Computed values

Q: What does r2SCAN+rVV10 with HSE06 band edges give for Cmcm Ta3N5(001) on F-43m InAs(110)?
A: The valence band offset ΔE_v (positive if lower in InAs) is -1.02 eV and the conduction band offset ΔE_c (positive if lower in InAs) is 0.926 eV.

Q: What does r2SCAN+rVV10 with HSE06 band edges give for the ZnSiAs₂(100)/SrO(100) heterojunction?
A: The valence band offset ΔE_v (positive if lower in SrO) is 1.47 eV and the conduction band offset ΔE_c (positive if lower in SrO) is -1.61 eV.

Task: estimate the r2SCAN+rVV10 with HSE06 band edges result for the Y₂SiO₅(111̄)/Al₂Ge₂O₇(100) heterojunction.
Answer: valence band offset ΔE_v (positive if lower in Al₂Ge₂O₇) 0.797 eV and conduction band offset ΔE_c (positive if lower in Al₂Ge₂O₇) 1.70 eV

Q: What does r2SCAN+rVV10 with HSE06 band edges give for I41/a HfGeO4(001) on P-4m2 HgCdTe2(001) [zincblende (100)]?
A: The valence band offset ΔE_v (positive if lower in HgCdTe₂) is -3.94 eV and the conduction band offset ΔE_c (positive if lower in HgCdTe₂) is 1.87 eV.